DFT results

The reaction ZrBr3* + F* + SiBr4(g) → ZrBr4* + SiFBr3(g) at a top Zr atom (originally bonded to already come out onto the surface, 6.4 Å from its site, and has 6 F) on fluorinated monoclinic ZrO2(-111), with 18.0 F per nm² (in a rebuilt form of the surface, 1.33 nm² cell) was studied in r2SCAN+rVV10 (remark: not checked against measurements; a state may be metastable; includes a rearrangement of the surface; the surface has many rebuilt forms, and lower ones may exist; the surface is metastable, as it has a lower form), where its reaction energy of the ligand's uptake equals -0.09 eV.

The reaction Cr* + HCOOH(g) → Cr(HCOO)* + H* (on O) at a top Cr atom (originally bonded to 5 O) on clean Cr2O3(01-12) (1.32 nm^2 surface supercell) was studied in ωB97M-V//r2SCAN+rVV10 (remark: not checked against measurements), where its reaction energy of the ligand's uptake equals -2.78 eV.

The reaction Zr* + F* + CH3OH(g) → Zr(OCH3)* + HF(g) at a top Zr atom (originally bonded to 6 F) on ZrF4 (β polymorph), (-111) surface (1.80 nm^2 surface supercell) was studied in r2SCAN+rVV10 (remark: not checked against measurements), where its reaction energy of the ligand's uptake equals 0.09 eV.

The reaction Mg(hfac)* + Cl* + Hhfac(g) → Mg(hfac)2* + HCl(g) at a top Mg atom (originally bonded to 5 Cl) on MgCl2 surface with (10-14) orientation (1.56 nm^2 surface supercell) was studied in RPBE//r2SCAN+rVV10 (remark: not checked against measurements), where its reaction energy of the ligand's uptake equals 0.47 eV.

The reaction Pd* + PMe3(g) → Pd(PMe3)* at a top Pd atom (originally bonded to 4 Cl) on (110) surface of α-PdCl2 (1.55 nm^2 surface supercell) was studied in RPBE//r2SCAN+rVV10 (remark: not checked against measurements), where its reaction energy of the ligand's uptake equals -0.79 eV.

The reaction ScCl2* + F* + HCl(g) → ScCl3* + HF(g) at a top Sc atom (originally bonded to 6 F) on ScF3 (100) facet at its site of sixfold coordination (1.62 nm^2 surface supercell) was studied in r2SCAN+rVV10 (remark: not checked against measurements; a state may be metastable), where its reaction energy of the ligand's uptake equals 0.60 eV.

The reaction Zn* + F* + Hacac(g) → Zn(acac)* + HF(g) at a top Zn atom (originally bonded to 4 F and 1 O) on fluorinated wz-ZnO(10-10), 11.9 F nm⁻² (1.34 nm^2 surface supercell) was studied in ωB97M-V//r2SCAN+rVV10 (remark: not checked against measurements; the surface is metastable, as it has a lower form), where its reaction energy of the ligand's uptake equals -0.85 eV.

Within rev-vdW-DF2//r2SCAN+rVV10, the reaction Al(C2H5)* + F* + C2H6(g) → Al(C2H5)2* + HF(g) at the added Al atom (originally bonded to 5 F) on α-AlF3(01-12) with one added AlF3 unit (1.92 nm² cell) (remark: not checked against measurements; a state may be metastable) is found to have a reaction energy of the ligand's uptake of 2.27 eV.